B2 CoFe | SevenNet-l3i5 (machine-learned potential) (remark: without LO-TO splitting) | highest-frequency Γ mode without LO–TO splitting: 176 cm^-1
chalcopyrite ZnGeP2 (I-42d), -1% biaxial strain in the (001) plane | PBE | computed smallest valence-to-conduction band gap at the same k-point: 1.261 eV [experiment: unstrained ZnGeP2 (I-42d): smallest direct gap = 2.39 eV (300 K, reflectance spectra)]